First-principles data

Crystal  Symmetry  System  Functional  Remark  Result
Al2FeHf4O  P-3m1  -  PBEsol+DMFT  -  largest lasting magnetic moment of any d shell in the paramagnetic regime 0.304 Bohr magnetons; max. instantaneous d moment 1.710 Bohr magnetons; quasiparticle mass renormalization 1.132
Ge7Si4Sn3  R3m  R3m order with 43% unlike pairs  GFN1-xTB (tight binding)  -  relative energy vs. the R3m ordering with 29% heteroatomic pairs -11.29 meV/atom
Au2CoSn  P4/mmm  -  r²SCAN  doubtful: it relaxed to a cell whose proportions differ from the given one's by over 8%  volume 18 Å³/atom
Cu2Se4ZnZr  Ama2  -  GGA-PBEsol  -  volume 21 Å³/atom
Mg2N3Ta  C2/m  -  HSE  -  theoretical direct band gap 2.538 eV
L11 PtCu  R-3m  +0.8% biaxial strain in the (10-10) plane  r²SCAN  -  near-Fermi-level density of states (DOS, window half-width ≈ 0.2 eV) 0.390 states/eV per atom; average Fermi velocity 8.036 10⁵ m/s; energy difference ΔE with respect to the unstrained lattice 1.799 meV/atom; average in-plane stress (tensile positive) 2.736 GPa
tetragonal strontium stannate  I4/mcm  -1.5% biaxial strain in the (001) plane  N12  doubtful  m_h* (harmonic average over directions) 1.696 m₀
Pb3S3SnTe  Amm2  -  HSE  doubtful: it includes the strain energy of another functional's geometry  heat of formation -0.4 eV per atom
Al3Ga5SSe7  P3m1  -  r2SCAN+D3(BJ)  -  m_h* (harmonic average over directions) 0.602 m₀
Hg2S6SnZn3  P1  -  GGA-PBEsol  -  electron effective mass m* 0.31 m₀
BaMgNi5P2  P4/mmm  +1% uniaxial strain along [110]  LDA  -  near-Fermi-level density of states (DOS, window half-width ≈ 0.2 eV) 0.668 states/eV per atom
MgSb4O8  P-1  -  r²SCAN  -  electron effective mass m* 1.09 m₀
EuZn  Pnma  on the lattice of EuAg  HSE12s  -  theoretical bandgap energy 0.0 eV
La2CoSiGe  Cm  -2.4% uniaxial strain along [100]  PET-OMat-S (machine-learned potential)  -  volume 23 Å³/atom
Te  Pm-3m  -  WC  -  near-Fermi-level density of states (DOS, window half-width ≈ 0.2 eV) 0.572 states/eV per atom; average Fermi velocity 15.54 10⁵ m/s
Ag3Cl5  C2/m  -  vdW-DF2  -  heat of formation -0.6 eV per atom
As2KTlZn2  P-3m1  on the lattice of KTlZn2P2  GGA-PBEsol  -  theoretical direct band gap 0.808 eV
HgMg2S4Zn  R3m  -  MACE-MPA-0 (machine-learned potential)  -  heat of formation -0.9 eV per atom
COSe  R3m  -  AFQMC  -  cohesive energy of the solid 4.625 eV per atom
A15 Nb3Si  -  +1.6% uniaxial strain along [001]  sX-LDA  -  near-Fermi-level density of states (DOS, window half-width ≈ 0.2 eV) 0.986 states/eV per atom
Co6Nb7  R-3m  at 4 GPa  GGA-PBEsol  -  volume 14 Å³/atom
AsF5N2  Immm  -  PET-MAD-S 1.6+D3(BJ) (machine-learned potential)  -  heat of formation -1.7 eV per atom
AsOF  P21  started as P1  DD-r2SCANH  -  theoretical bandgap energy 6.6 eV
Hf2PtSe10Zr2  P3m1  +0.75% uniaxial strain along [11-20]  r2SCAN+rVV10  -  energy difference ΔE with respect to the unstrained lattice 0.488 meV/atom; σ_uniaxial (tensile > 0) 0.886 GPa
S4Se2Sn2V  Cm  spins alternating (010) planes  r2SCAN+D3(BJ)  -  largest on-site spin moment 1.173 Bohr magnetons; energy difference E − E_FM (reference initialized as FM) -0.96 meV per V atom
CrIr2  Cmcm  -  HISS  -  near-Fermi-level density of states (DOS, window half-width ≈ 0.2 eV) 0.532 states/eV per atom
MnPt7  Cmmm  -1.5% biaxial strain in the (001) plane  SevenNet-l3i5 (machine-learned potential)  -  energy difference ΔE with respect to the unstrained lattice 5.276 meV/atom; average in-plane stress (tensile positive) -3.831 GPa
HfWS2Se2  Cm  -  rVV10  -  mean W-site bond distance (CN = 6) 2.543 angstrom
BaCa2FGaO4  I4/mcm  -  DD-PBE0  -  theoretical bandgap energy 6.8 eV
Al2Rh2Y  I4/mmm  -  vdW-DF-cx  -  near-Fermi-level density of states (DOS, window half-width ≈ 0.2 eV) 0.496 states/eV per atom
PuAl3  Pm-3m  +1.5% biaxial strain in the (001) plane  rVV10  -  near-Fermi-level density of states (DOS, window half-width ≈ 0.4 eV) 1.131 states/eV per atom; energy difference ΔE with respect to the unstrained lattice 4.525 meV/atom; average in-plane stress (tensile positive) 2.333 GPa
NiScTi  P-62m  -  r²SCAN  -  heat of formation -0.3 eV per atom